Butylamine adsorbed on a-Si$_{3}$N$_{4}$ with an areal density of 4.3 per nm² for NH$_{2}$ and 4.3 per nm² for NH (cell footprint 1.16 nm²) was studied in transition-state theory on r2SCAN+rVV10 (remark: not checked against measurements; one patch of a glass that a learned potential made; the slab has a lower form), where its Arrhenius E$_{a}$ for molecular desorption at 250 °C equals 0.77 eV, its log₁₀ of the Arrhenius prefactor for desorption of the intact molecule, in s⁻¹, at 250 °C equals 18.4, its log10 of the molecular desorption rate constant in s⁻¹ at 150 °C equals 9.2, its log10 of the molecular desorption rate constant in s⁻¹ at 250 °C equals 11.0, its log10 of the molecular desorption rate constant in s⁻¹ at 350 °C equals 12.2 and its log10 of the molecular desorption rate constant in s⁻¹ at 450 °C equals 13.0.

Within transition-state theory on ωB97M-V//r2SCAN+rVV10, W(CO)6 adsorbed on a full inhibitor layer of (dimethylamino)trimethylsilane (bound by SiMe3(NMe2) + H* → SiC3H9* + C2H7N; 2.8 per nm²) on amorphous SiO2 with 4.1 OH per nm² (1.45 nm² cell) (remark: not checked against measurements; one patch of a glass that a learned potential made; the slab has a lower form; with estimated vibrations) is found to have an Arrhenius E$_{a}$ for molecular desorption at 250 °C of 0.49 eV, a log10 of the molecular desorption rate constant in s⁻¹ at 150 °C of 10.6, a log10 of the molecular desorption rate constant in s⁻¹ at 250 °C of 11.8 and a log10 of the molecular desorption rate constant in s⁻¹ at 350 °C of 12.5.

1,2-ethanedithiol adsorbed on amorphous Al$_{2}$O$_{3}$ surface bearing 7.2 OH groups per nm² (cell footprint 1.11 nm²) was studied in transition-state theory on r2SCAN+rVV10 (remark: not checked against measurements; one patch of a glass that a learned potential made; the slab has a lower form), where its Arrhenius E$_{a}$ for molecular desorption at 250 °C equals 0.95 eV, its log₁₀ of the Arrhenius prefactor for desorption of the intact molecule, in s⁻¹, at 250 °C equals 18.1, its log10 of the molecular desorption rate constant in s⁻¹ at 150 °C equals 6.7, its log10 of the molecular desorption rate constant in s⁻¹ at 250 °C equals 8.9, its log10 of the molecular desorption rate constant in s⁻¹ at 350 °C equals 10.3 and its log10 of the molecular desorption rate constant in s⁻¹ at 450 °C equals 11.4.

Within transition-state theory on optB88-vdW//r2SCAN+rVV10, bis(cyclopentadienyl)dimethylhafnium adsorbed on a full inhibitor layer of trimethoxy(propyl)silane (bound by Si(nPr)(OMe)3 → SiC5H13O2* + CH2O* + ½ H2; 2.0 per nm²) on clean W(110) surface (cell footprint 1.48 nm²) (remark: not checked against measurements; with estimated vibrations) is found to have an Arrhenius E$_{a}$ for molecular desorption at 250 °C of 0.91 eV, a log10 of the molecular desorption rate constant in s⁻¹ at 150 °C of 6.9, a log10 of the molecular desorption rate constant in s⁻¹ at 250 °C of 9.0 and a log10 of the molecular desorption rate constant in s⁻¹ at 350 °C of 10.4.

MoOCl4 adsorbed on a full inhibitor layer of butanethiol (bound by BuSH → C4H9S* + ½ H2; 5.9 per nm²) on clean Mo(110) surface (cell footprint 1.54 nm²) was studied in transition-state theory on r2SCAN+rVV10 (remark: not checked against measurements; each molecule is taken to wait as the bound ion; it binds more strongly between the inhibitors; the adsorbed precursor is ionized, so this holds only at about one per cell; with estimated vibrations), where its Arrhenius E$_{a}$ for molecular desorption at 400 °C equals 1.94 eV, its log₁₀ of the Arrhenius prefactor for desorption of the intact molecule, in s⁻¹, at 400 °C equals 16.6, its log10 of the molecular desorption rate constant in s⁻¹ at 250 °C equals -2.1, its log10 of the molecular desorption rate constant in s⁻¹ at 400 °C equals 2.1 and its log10 of the molecular desorption rate constant in s⁻¹ at 550 °C equals 4.7.

Within transition-state theory on r2SCAN+rVV10, trimethylaluminium adsorbed on a full inhibitor layer of acetic acid (bound by AcOH → C2H3O2* + ½ H2; 7.6 per nm²) on clean Ru(0001) surface (cell footprint 1.57 nm²) (remark: not checked against measurements; the inhibitors move aside, over an unknown barrier; with estimated vibrations) is found to have an Arrhenius E$_{a}$ for molecular desorption at 250 °C of 0.85 eV, a log₁₀ of the Arrhenius prefactor for desorption of the intact molecule, in s⁻¹, at 250 °C of 18.5, a log10 of the molecular desorption rate constant in s⁻¹ at 150 °C of 8.3, a log10 of the molecular desorption rate constant in s⁻¹ at 250 °C of 10.3 and a log10 of the molecular desorption rate constant in s⁻¹ at 350 °C of 11.6.

Tetrakis(dimethylamido)hafnium adsorbed on a full inhibitor layer of ethanol (bound by EtOH + OH* → C2H5O* + H2O; 4.1 per nm²) on amorphous TiO2 with 4.1 OH per nm² (1.46 nm² cell) was studied in transition-state theory on optB88-vdW//r2SCAN+rVV10 (remark: not checked against measurements; one patch of a glass that a learned potential made; with estimated vibrations), where its Arrhenius E$_{a}$ for molecular desorption at 250 °C equals 1.73 eV, its log10 of the molecular desorption rate constant in s⁻¹ at 150 °C equals 2.4, its log10 of the molecular desorption rate constant in s⁻¹ at 250 °C equals 6.3 and its log10 of the molecular desorption rate constant in s⁻¹ at 350 °C equals 9.0.

Methoxo(methyl)bis(methylcyclopentadienyl)hafnium adsorbed on a full inhibitor layer of (dimethylamino)trimethylsilane (bound by SiMe3(NMe2) + H* → SiC3H9* + C2H7N; 2.5 per nm²) on amorphous HfO$_{2}$ surface bearing 6.7 OH groups per nm² (cell footprint 1.19 nm²) was studied in transition-state theory on optB88-vdW//r2SCAN+rVV10 (remark: not checked against measurements; one patch of a glass that a learned potential made; with estimated vibrations), where its Arrhenius E$_{a}$ for molecular desorption at 250 °C equals 0.97 eV, its log10 of the molecular desorption rate constant in s⁻¹ at 150 °C equals 7.1, its log10 of the molecular desorption rate constant in s⁻¹ at 250 °C equals 9.4 and its log10 of the molecular desorption rate constant in s⁻¹ at 350 °C equals 10.9.